Simulation summary

Crystal & Case & Theory & Remark & Solution energy (against bulk Sn) [eV] & Solution energy (against a free Sn atom) [eV] \\
\hline
an extra Sn atom in amorphous SiO2 with one OH group to six Si & charge +1, Fermi level at mid-gap, mean over cells' lowest sites & r²SCAN+rVV10 on r²SCAN geometries & not checked against measurements; the glass is a bond-switching model & 1.54 & -1.85 \\